Simulation summary

Ba5ZnCd5 (Amm2) was studied in r2SCAN meta-GGA, where its cell volume per atom equals 35.5 A^3/atom.

Pd2CdIn5 (Amm2) was studied in DFT (PBEsol), where its cell volume per atom equals 20.5 A^3/atom.